DFT results

With r2SCAN+SOC, we obtain for holes in the valence band of monoclinic AgGaTeSe (Cc, no. 9) (remark: The undoped crystal's own electrons and holes change the coefficient by 10 μV/K or more up to 10¹⁸ per cm³ at 900 K, and the second set's often at heavier doping and lower temperature too. Those values hang on the gap, and on giving electrons and holes the same relaxation time. r2SCAN usually makes a gap too narrow. HSE06 gives these bands a gap of 1.20 eV) a Seebeck coefficient at 900 K and a carrier concentration of 1e+18 cm⁻³ of 408 uV/K, a Seebeck coefficient at 900 K and a carrier concentration of 1e+19 cm⁻³ of 435 uV/K, a Seebeck coefficient at 900 K and a carrier concentration of 1e+20 cm⁻³ of 257 uV/K and a Seebeck coefficient at 900 K and a carrier concentration of 1e+21 cm⁻³ of 118 uV/K.
Calculations on electrons as charge carriers in monoclinic MgAl2Cl8 (C2/c, no. 15) with HSE06+SOC yield a Seebeck coefficient at 900 K and a carrier concentration of 1e+18 cm⁻³ of -536 uV/K, a Seebeck coefficient at 900 K and a carrier concentration of 1e+19 cm⁻³ of -340 uV/K and a Seebeck coefficient at 900 K and a carrier concentration of 1e+20 cm⁻³ of -158 uV/K.
With HSE06+SOC, we obtain for electrons in LiBrO4·3H2O (P63mc) a Seebeck coefficient at 900 K and a carrier concentration of 1e+18 cm⁻³ of -615 uV/K, a Seebeck coefficient at 900 K and a carrier concentration of 1e+19 cm⁻³ of -417 uV/K, a Seebeck coefficient at 900 K and a carrier concentration of 1e+20 cm⁻³ of -225 uV/K and a Seebeck coefficient at 900 K and a carrier concentration of 1e+21 cm⁻³ of -68 uV/K.
With r2SCAN+SOC, we obtain for electrons as charge carriers in monoclinic HfZr2Ni3PdAs4 (Pm, no. 6) (remark: The undoped crystal's own electrons and holes change the coefficient by 10 μV/K or more up to 10²¹ per cm³ at 300 K, up to 10²¹ at 600 K and up to 10²¹ at 900 K, and the second set's often at heavier doping and lower temperature too. Those values hang on the overlap, and on giving electrons and holes the same relaxation time. r2SCAN can close a real gap. HSE06 gives these bands no gap) a Seebeck coefficient at 900 K and a carrier concentration of 1e+18 cm⁻³ of -16 uV/K, a Seebeck coefficient at 900 K and a carrier concentration of 1e+19 cm⁻³ of -16 uV/K, a Seebeck coefficient at 900 K and a carrier concentration of 1e+20 cm⁻³ of -18 uV/K and a Seebeck coefficient at 900 K and a carrier concentration of 1e+21 cm⁻³ of -39 uV/K.
With r2SCAN+SOC, we obtain for electrons as charge carriers in monoclinic K2SiO2(NH2)2 (P21/c, no. 14) a Seebeck coefficient at 900 K and a carrier concentration of 1e+18 cm⁻³ of -544 uV/K, a Seebeck coefficient at 900 K and a carrier concentration of 1e+19 cm⁻³ of -348 uV/K and a Seebeck coefficient at 900 K and a carrier concentration of 1e+20 cm⁻³ of -165 uV/K.
With HSE06+SOC, we obtain for electrons as charge carriers in orthorhombic BaSn2IF5 (Pmma, no. 51) a Seebeck coefficient at 900 K and a carrier concentration of 1e+18 cm⁻³ of -627 uV/K, a Seebeck coefficient at 900 K and a carrier concentration of 1e+19 cm⁻³ of -431 uV/K, a Seebeck coefficient at 900 K and a carrier concentration of 1e+20 cm⁻³ of -254 uV/K and a Seebeck coefficient at 900 K and a carrier concentration of 1e+21 cm⁻³ of -130 uV/K.
With HSE06+SOC, we obtain for electrons as charge carriers in triclinic KYHP3O10 (P-1, no. 2) a Seebeck coefficient at 900 K and a carrier concentration of 1e+18 cm⁻³ of -556 uV/K, a Seebeck coefficient at 900 K and a carrier concentration of 1e+19 cm⁻³ of -359 uV/K and a Seebeck coefficient at 900 K and a carrier concentration of 1e+20 cm⁻³ of -174 uV/K.
With HSE06+SOC, we obtain for holes in the valence band of monoclinic Ba2SnTe2S2 (P21/m, no. 11) a Seebeck coefficient at 900 K and a carrier concentration of 1e+18 cm⁻³ of 580 uV/K, a Seebeck coefficient at 900 K and a carrier concentration of 1e+19 cm⁻³ of 384 uV/K, a Seebeck coefficient at 900 K and a carrier concentration of 1e+20 cm⁻³ of 199 uV/K and a Seebeck coefficient at 900 K and a carrier concentration of 1e+21 cm⁻³ of 64 uV/K.
With HSE06+SOC, we obtain for holes in the valence band of rhombohedral SrLa2HfO6 (R3, no. 146) a Seebeck coefficient at 900 K and a carrier concentration of 1e+18 cm⁻³ of 848 uV/K, a Seebeck coefficient at 900 K and a carrier concentration of 1e+19 cm⁻³ of 650 uV/K, a Seebeck coefficient at 900 K and a carrier concentration of 1e+20 cm⁻³ of 452 uV/K and a Seebeck coefficient at 900 K and a carrier concentration of 1e+21 cm⁻³ of 254 uV/K.
With HSE06+SOC, we obtain for electrons as charge carriers in tetragonal BaZrN2 (P4/nmm, no. 129) a Seebeck coefficient at 900 K and a carrier concentration of 1e+18 cm⁻³ of -555 uV/K, a Seebeck coefficient at 900 K and a carrier concentration of 1e+19 cm⁻³ of -357 uV/K and a Seebeck coefficient at 900 K and a carrier concentration of 1e+20 cm⁻³ of -162 uV/K.
Calculations on holes in the valence band of cubic Sr2GaSbO6 (Fm-3m, no. 225) with HSE06+SOC yield a Seebeck coefficient at 900 K and a carrier concentration of 1e+18 cm⁻³ of 830 uV/K, a Seebeck coefficient at 900 K and a carrier concentration of 1e+19 cm⁻³ of 632 uV/K, a Seebeck coefficient at 900 K and a carrier concentration of 1e+20 cm⁻³ of 434 uV/K and a Seebeck coefficient at 900 K and a carrier concentration of 1e+21 cm⁻³ of 237 uV/K.
Calculations on electrons in Sr2SiO4 (Fddd) with r2SCAN+SOC yield a Seebeck coefficient at 900 K and a carrier concentration of 1e+18 cm⁻³ of -531 uV/K, a Seebeck coefficient at 900 K and a carrier concentration of 1e+19 cm⁻³ of -334 uV/K and a Seebeck coefficient at 900 K and a carrier concentration of 1e+20 cm⁻³ of -153 uV/K.
Calculations on electrons as charge carriers in irarsite (IrAsS) (P213, no. 198) with r2SCAN+SOC yield a Seebeck coefficient at 900 K and a carrier concentration of 1e+18 cm⁻³ of -710 uV/K, a Seebeck coefficient at 900 K and a carrier concentration of 1e+19 cm⁻³ of -514 uV/K, a Seebeck coefficient at 900 K and a carrier concentration of 1e+20 cm⁻³ of -331 uV/K and a Seebeck coefficient at 900 K and a carrier concentration of 1e+21 cm⁻³ of -206 uV/K.
With HSE06+SOC, we obtain for holes in ScTiSbO6 (P-31c) a Seebeck coefficient at 900 K and a carrier concentration of 1e+18 cm⁻³ of 866 uV/K, a Seebeck coefficient at 900 K and a carrier concentration of 1e+19 cm⁻³ of 667 uV/K, a Seebeck coefficient at 900 K and a carrier concentration of 1e+20 cm⁻³ of 469 uV/K and a Seebeck coefficient at 900 K and a carrier concentration of 1e+21 cm⁻³ of 273 uV/K.
With r2SCAN+SOC, we obtain for electrons in BaSnS3 (Pnma) (remark: The undoped crystal's own electrons and holes change the coefficient by 10 μV/K or more up to 10¹⁸ per cm³ at 900 K, and the second set's often at heavier doping and lower temperature too. Those values hang on the gap, and on giving electrons and holes the same relaxation time. r2SCAN usually makes a gap too narrow. HSE06 gives these bands a gap of 1.68 eV) a Seebeck coefficient at 900 K and a carrier concentration of 1e+18 cm⁻³ of -623 uV/K, a Seebeck coefficient at 900 K and a carrier concentration of 1e+19 cm⁻³ of -465 uV/K, a Seebeck coefficient at 900 K and a carrier concentration of 1e+20 cm⁻³ of -268 uV/K and a Seebeck coefficient at 900 K and a carrier concentration of 1e+21 cm⁻³ of -87 uV/K.
Calculations on holes in the valence band of monoclinic Ag2SeF6 (C2/m, no. 12) with r2SCAN+SOC yield a Seebeck coefficient at 900 K and a carrier concentration of 1e+18 cm⁻³ of 727 uV/K, a Seebeck coefficient at 900 K and a carrier concentration of 1e+19 cm⁻³ of 529 uV/K, a Seebeck coefficient at 900 K and a carrier concentration of 1e+20 cm⁻³ of 332 uV/K and a Seebeck coefficient at 900 K and a carrier concentration of 1e+21 cm⁻³ of 148 uV/K.
With HSE06+SOC, we obtain for electrons as charge carriers in monoclinic Ba2MgSi2O7 (C2/c, no. 15) a Seebeck coefficient at 900 K and a carrier concentration of 1e+18 cm⁻³ of -534 uV/K, a Seebeck coefficient at 900 K and a carrier concentration of 1e+19 cm⁻³ of -337 uV/K and a Seebeck coefficient at 900 K and a carrier concentration of 1e+20 cm⁻³ of -155 uV/K.
Calculations on holes in BaMoO4 (I41/amd) with HSE06+SOC yield a Seebeck coefficient at 900 K and a carrier concentration of 1e+18 cm⁻³ of 880 uV/K, a Seebeck coefficient at 900 K and a carrier concentration of 1e+19 cm⁻³ of 682 uV/K, a Seebeck coefficient at 900 K and a carrier concentration of 1e+20 cm⁻³ of 484 uV/K and a Seebeck coefficient at 900 K and a carrier concentration of 1e+21 cm⁻³ of 285 uV/K.
With r2SCAN+SOC, we obtain for electrons as charge carriers in rhombohedral Bi2MgSe4 (R-3m, no. 166) (remark: The undoped crystal's own electrons and holes change the coefficient by 10 μV/K or more up to 10¹⁸ per cm³ at 600 K and up to 10¹⁹ at 900 K, and the second set's often at heavier doping and lower temperature too. Those values hang on the gap, and on giving electrons and holes the same relaxation time. r2SCAN usually makes a gap too narrow. HSE06 gives these bands a gap of 0.51 eV) a Seebeck coefficient at 900 K and a carrier concentration of 1e+18 cm⁻³ of -156 uV/K, a Seebeck coefficient at 900 K and a carrier concentration of 1e+19 cm⁻³ of -245 uV/K and a Seebeck coefficient at 900 K and a carrier concentration of 1e+20 cm⁻³ of -123 uV/K.
With r2SCAN+SOC, we obtain for holes in the valence band of 1:2 ordered perovskite Ba3MgNb2O9 a Seebeck coefficient at 900 K and a carrier concentration of 1e+18 cm⁻³ of 842 uV/K, a Seebeck coefficient at 900 K and a carrier concentration of 1e+19 cm⁻³ of 643 uV/K, a Seebeck coefficient at 900 K and a carrier concentration of 1e+20 cm⁻³ of 445 uV/K and a Seebeck coefficient at 900 K and a carrier concentration of 1e+21 cm⁻³ of 246 uV/K.
With r2SCAN+SOC, we obtain for holes in the valence band of monoclinic BaPt(PO4)2 (C2/m, no. 12) a Seebeck coefficient at 900 K and a carrier concentration of 1e+18 cm⁻³ of 777 uV/K, a Seebeck coefficient at 900 K and a carrier concentration of 1e+19 cm⁻³ of 579 uV/K, a Seebeck coefficient at 900 K and a carrier concentration of 1e+20 cm⁻³ of 380 uV/K and a Seebeck coefficient at 900 K and a carrier concentration of 1e+21 cm⁻³ of 182 uV/K.
Calculations on electrons as charge carriers in orthorhombic Ba3GeO4 (Pmn21, no. 31) with r2SCAN+SOC yield a Seebeck coefficient at 900 K and a carrier concentration of 1e+18 cm⁻³ of -762 uV/K, a Seebeck coefficient at 900 K and a carrier concentration of 1e+19 cm⁻³ of -564 uV/K, a Seebeck coefficient at 900 K and a carrier concentration of 1e+20 cm⁻³ of -368 uV/K and a Seebeck coefficient at 900 K and a carrier concentration of 1e+21 cm⁻³ of -183 uV/K.
With r2SCAN+SOC, we obtain for electrons as charge carriers in monoclinic Zn2(BO3)(OH) (P21, no. 4) a Seebeck coefficient at 900 K and a carrier concentration of 1e+18 cm⁻³ of -540 uV/K, a Seebeck coefficient at 900 K and a carrier concentration of 1e+19 cm⁻³ of -343 uV/K and a Seebeck coefficient at 900 K and a carrier concentration of 1e+20 cm⁻³ of -160 uV/K.
Calculations on electrons as charge carriers in hexagonal ScAuSi (P-6m2, no. 187) with HSE06+SOC yield a Seebeck coefficient at 900 K and a carrier concentration of 1e+18 cm⁻³ of 5 uV/K, a Seebeck coefficient at 900 K and a carrier concentration of 1e+19 cm⁻³ of 4 uV/K, a Seebeck coefficient at 900 K and a carrier concentration of 1e+20 cm⁻³ of 0 uV/K and a Seebeck coefficient at 900 K and a carrier concentration of 1e+21 cm⁻³ of -31 uV/K.
Calculations on holes in the valence band of orthorhombic Tl2TiO3 (Pnma, no. 62) with r2SCAN+SOC yield a Seebeck coefficient at 900 K and a carrier concentration of 1e+18 cm⁻³ of 791 uV/K, a Seebeck coefficient at 900 K and a carrier concentration of 1e+19 cm⁻³ of 593 uV/K, a Seebeck coefficient at 900 K and a carrier concentration of 1e+20 cm⁻³ of 394 uV/K and a Seebeck coefficient at 900 K and a carrier concentration of 1e+21 cm⁻³ of 190 uV/K.
With r2SCAN+SOC, we obtain for holes in the valence band of tetragonal Ca5As3F (I4/mcm, no. 140) a Seebeck coefficient at 900 K and a carrier concentration of 1e+18 cm⁻³ of 616 uV/K, a Seebeck coefficient at 900 K and a carrier concentration of 1e+19 cm⁻³ of 422 uV/K, a Seebeck coefficient at 900 K and a carrier concentration of 1e+20 cm⁻³ of 239 uV/K and a Seebeck coefficient at 900 K and a carrier concentration of 1e+21 cm⁻³ of 91 uV/K.
Calculations on electrons as charge carriers in rhombohedral SnNb2O6 (R3, no. 146) with HSE06+SOC (remark: The electrons are so heavy that they may hop rather than move in bands, which the calculation assumes) yield a Seebeck coefficient at 900 K and a carrier concentration of 1e+18 cm⁻³ of -783 uV/K, a Seebeck coefficient at 900 K and a carrier concentration of 1e+19 cm⁻³ of -584 uV/K, a Seebeck coefficient at 900 K and a carrier concentration of 1e+20 cm⁻³ of -386 uV/K and a Seebeck coefficient at 900 K and a carrier concentration of 1e+21 cm⁻³ of -185 uV/K.
Calculations on holes in the valence band of rhombohedral Sr4PdO6 (R-3c, no. 167) with HSE06+SOC yield a Seebeck coefficient at 900 K and a carrier concentration of 1e+18 cm⁻³ of 786 uV/K, a Seebeck coefficient at 900 K and a carrier concentration of 1e+19 cm⁻³ of 588 uV/K, a Seebeck coefficient at 900 K and a carrier concentration of 1e+20 cm⁻³ of 391 uV/K and a Seebeck coefficient at 900 K and a carrier concentration of 1e+21 cm⁻³ of 203 uV/K.
With r2SCAN+SOC, we obtain for electrons as charge carriers in monoclinic LaBiO4 (P21/c, no. 14) a Seebeck coefficient at 900 K and a carrier concentration of 1e+18 cm⁻³ of -590 uV/K, a Seebeck coefficient at 900 K and a carrier concentration of 1e+19 cm⁻³ of -394 uV/K, a Seebeck coefficient at 900 K and a carrier concentration of 1e+20 cm⁻³ of -210 uV/K and a Seebeck coefficient at 900 K and a carrier concentration of 1e+21 cm⁻³ of -77 uV/K.
Calculations on holes in the valence band of tetragonal BaMg4Ge3 (P4/mmm, no. 123) with r2SCAN+SOC (remark: The undoped crystal's own electrons and holes change the coefficient by 10 μV/K or more up to 10²⁰ per cm³ at 300 K, up to 10²¹ at 600 K and up to 10²¹ at 900 K, and the second set's often at heavier doping and lower temperature too. Those values hang on the overlap, and on giving electrons and holes the same relaxation time. r2SCAN can close a real gap. HSE06 gives these bands no gap) yield a Seebeck coefficient at 900 K and a carrier concentration of 1e+18 cm⁻³ of 32 uV/K, a Seebeck coefficient at 900 K and a carrier concentration of 1e+19 cm⁻³ of 34 uV/K, a Seebeck coefficient at 900 K and a carrier concentration of 1e+20 cm⁻³ of 52 uV/K and a Seebeck coefficient at 900 K and a carrier concentration of 1e+21 cm⁻³ of 96 uV/K.
With HSE06+SOC, we obtain for holes in the valence band of tetragonal AgBiMo2O8 (I-4m2, no. 119) a Seebeck coefficient at 900 K and a carrier concentration of 1e+18 cm⁻³ of 765 uV/K, a Seebeck coefficient at 900 K and a carrier concentration of 1e+19 cm⁻³ of 566 uV/K, a Seebeck coefficient at 900 K and a carrier concentration of 1e+20 cm⁻³ of 368 uV/K and a Seebeck coefficient at 900 K and a carrier concentration of 1e+21 cm⁻³ of 166 uV/K.
With HSE06+SOC, we obtain for electrons as charge carriers in portlandite (Ca(OH)2) a Seebeck coefficient at 900 K and a carrier concentration of 1e+18 cm⁻³ of -546 uV/K, a Seebeck coefficient at 900 K and a carrier concentration of 1e+19 cm⁻³ of -349 uV/K and a Seebeck coefficient at 900 K and a carrier concentration of 1e+20 cm⁻³ of -165 uV/K.